{"compound": "OH-terminated amorphous SiO2 (4.1 OH nm⁻²)", "system": "reaction Ru(C6H6)(chd) → Ru(C6H6)* + chd (Ru(C6H6)(chd) = (benzene)(1,3-cyclohexadiene)ruthenium) at a full inhibitor layer of bis(dimethylamino)dimethylsilane (bound by SiMe2(NMe2)2 + H* → SiC4H12N* + C2H7N; 2.1 per nm²), lateral cell area 1.45 nm², under 10 Pa of gas", "method": "transition-state theory on optB88-vdW//r²SCAN+rVV10", "remark": "not checked against measurements; from a constrained structure, not a true saddle; includes a rearrangement of the surface; one patch of a glass that a learned potential made; the constraint may raise the top; the products lie above the transition state; the slab has a lower form; with estimated vibrations", "log10 of the net rate per site in s⁻¹, ignoring competing reactions (150 °C)": -34.7, "log10 of the net rate per site in s⁻¹, ignoring competing reactions (250 °C)": -27.3, "log10 of the net rate per site in s⁻¹, ignoring competing reactions (350 °C)": -22.3}
{"compound": "amorphous Si3N4 with surface densities of 4.3 NH2 and 4.3 NH per nm²", "system": "reaction N-H* + Si2Cl6 → N-SiCl3* + SiHCl3, lateral cell area 1.16 nm², under 10 Pa of gas", "method": "transition-state theory on r²SCAN+rVV10", "remark": "this method missed its lab check on sticking probabilities; a higher saddle may lie on the way; includes a surface proton's move; its edge-sharing tetrahedra may be unusually reactive; one patch of a glass that a learned potential made; the slab has a lower form; with estimated vibrations", "log10 of the net rate per site in s⁻¹, ignoring competing reactions (150 °C)": 1.2, "log10 of the net rate per site in s⁻¹, ignoring competing reactions (250 °C)": 0.6, "log10 of the net rate per site in s⁻¹, ignoring competing reactions (350 °C)": 0.2, "log10 of the net rate per site in s⁻¹, ignoring competing reactions (450 °C)": 0.0}